Calculations on interstitial O atom in the vicinity of the a-HfO2/a-InGaZnO4 interface (0.7 Å into the amorphous InGaZnO4 from interface 1, bonded to 1 In + 1 O at charge +1, bonded to 1 Ga + 1 In + 1 Zn at charge -2) with HSE06 hybrid DFT (remark: one site in one model; the defect moves or rebonds away from this site; its depth differs with its charge; this method missed its lab check) yield an isotropic HFCC (17O) of the atom with the largest spin population, charge state -1 of -67.3 MHz.